| compound | symmetry | case | functional | remark | result |
|---|---|---|---|---|---|
| H_O in a-InWO (In:W = 14:1) | - | mean over sites | DFT (r2SCAN) | a learned potential made the glass; not checked against measurements; only 6 of 12 sites gave a value; in r2SCAN it would probably ionise first at most sites | lowest saddle-point energy relative to the metal-bound H state for a single hop to a hydroxyl, q = +1 1.35 eV |
| hydroxyl-covered monoclinic ZrO₂(001) with a bridging OH density of 7.5 × 10¹⁴ cm⁻² | - | Si atom (in C3H9Si; bonded to 3 C, and to O of the surface) of reacted SiMe3Cl (split into C3H9Si (on O) and Cl (on Zr)), coverage 0.93 per nm² | r2SCAN+rVV10 | other products may be lower | minimum bond distance r_min(Si–C) 1.87 Å; longest Si–C bond length 1.88 Å; Si–O bond length to the surface 1.70 Å; vertical offset Δz from the highest non-H atom of the pre-adsorption surface 1.6 Å |
| wurtzite GaN | P63mc | Al on Ga's site next to Be on Ga's site, charge 0, Cs symmetry, local vibrational mode: the 5th highest of 8, in a phonon gap | DFT (r2SCAN) | - | modal KE fraction (N neighbour, 1.88 Å from defect Al) 0.42; kinetic energy distribution (KED) fraction for the Be atom in the defect 0.17; kinetic energy distribution (KED) fraction for the Al atom in the defect 0.12; kinetic energy distribution (KED) fraction for the more strongly contributing of 2 N atoms located 1.72 Å from the defect Be 0.08; mode kinetic energy fraction on N at 1.72 Å from the defect Be atom (lower value of 2 such neighbors) 0.02 |
| Pca2₁ ZrO₂ with 6.25% Eu on cation sites, compensated by vacancies on 1.56% of O sites | - | stress-free, one quasi-random Zr30Eu2O63 cell, uniform polarization reversal with the polar and spacer layers swapping roles | DFT (r2SCAN) | the same calculation in r2SCAN+rVV10 missed its lab check; real films switch at far lower fields | intrinsic Ec from the steepest slope of the path (forward) 5.0 MV/cm; intrinsic coercive field for backward switching, from the steepest slope of the energy path 5.1 MV/cm |
| Co | Fm-3m | F-O pair (F off-centre on a vacant Co site and interstitial O), 108-site supercell, 3.79 Å apart, sharing 1 host neighbour, F beside 4 Co, O beside 6 Co | RPBE on rescaled r2SCAN geometries | not checked against measurements; may include binding to the vacancy beside F; the interaction reaches far, so further shells and periodic images may matter | binding energy of the complex (positive if association is favoured) -0.052 eV |
| wurtzite AlN | P63mc | Ag on Al's site, charge +1, 3 unpaired electrons, no free-carrier scattering, 1e20 defects/cm³, averaged over directions | r2SCAN + T-matrix and Boltzmann transport | this method missed its lab check on dopants that give free carriers; leaves out scattering by the defect's spin or reorientation | LTC at 300 K with the defect modelled solely by its mass difference ΔM 148 W/(m K) |
| vacancy on the Ga site near the interface of SiO₂ and GaN (11̄00) | - | 0.6 Å into the GaN from interface 2, at a site bonded to 3 N + 1 O | TASK | one site in one model; shallow levels aren't counted; includes a wider rearrangement of the stack; the carrier is trapped on other atoms nearby | stable charge state q at EF = EV (GaN) 3 e; stable charge state at the CBM of GaN -3 e |
| clean Si₀.₅Ge₀.₅(100)-p(2×2) surface with buckled dimers | - | one impact of a neutral 5 eV H atom, incident along the normal, aimed at a point 0.1 Å from the highest Si atom, on a line that passes 0.10 Å from Si 0.9 Å below the top and 1.97 Å from Ge 3.1 Å below the top, slab at 0 K | r2SCAN molecular dynamics | one trajectory, not a mean | max. H depth relative to the highest host atom (positive below, negative above) -0.02 Å; nearest approach of the impinging particle to any germanium atom 2.35 Å; nearest approach of the impinging particle to any silicon atom 0.95 Å; maximum E_recoil over all Si atoms of the slab 0.59 eV; maximum E_recoil over all Ge atoms of the slab 0.04 eV |
| amorphous In-Ga oxide (In:Ga = 1:5) | - | Ga atom (bonded to 4 O; 3.90 Å from the defect) at interstitial H (charge -1; as a hydroxyl; nearest metals Ga at 2.6 Å, Ga at 2.6 Å, Ga at 2.7 Å, Ga at 2.8 Å and Ga at 3.0 Å) | LAK on r2SCAN geometries | such values missed their lab check; a learned potential made the glass; metals trap two of the electrons, and in HSE06 such forms are almost never as stable as charge +1; includes a lasting rearrangement of the glass; the sign means little, as η is near 1 | NQCC C_Q for Ga-71 19.4 MHz |
| Ru2Si | Pnma | interstitial C next to a vacancy of Ru, vacancy on the 4c Ru site whose nearest neighbor is Si at 2.45 Å | RPBE + defect scattering theory | not checked against measurements | isotropic average of the dilute-limit defect resistivity per at.% 45.9 μΩ cm per at.% |
| tetragonal ZrSiO₄ | I4₁/amd | Rh_Zr defect | r2SCAN with HSE06 band edges | a further charge may be stable; the carriers may be the host's own; a charge may not be stable | minimum stable charge q_min -4 e |
| amorphous gallium zinc oxide with an atomic Ga:Zn ratio of 1:1 | - | nearest metal to an H on metal at an O vacancy holding one H (charge +1) | r2SCAN ΔSCF | not checked against measurements; a learned potential made the glass; some sites include a lasting rearrangement of the glass | site-to-site variation (1σ) in the Zn 2p core-level shift across the 10 sites where the atom in question is Zn 0.25 eV |